formula; space group; system; theory; B–Al nearest-neighbour bond length for charge -1 [Å]; off-centre displacement of the B atom at charge -1 [Å]; B–Al nearest-neighbour bond length for charge -2 [Å]; off-centre displacement of the B atom at charge -2 [Å]
cubic Al8SbAs7; F-43m; B substituting for As, chemically ordered alloy, 4b site, 4 Al neighbors, mean bond length 2.48 Å; HSE06; 2.10; 0.02; 2.10; 0.02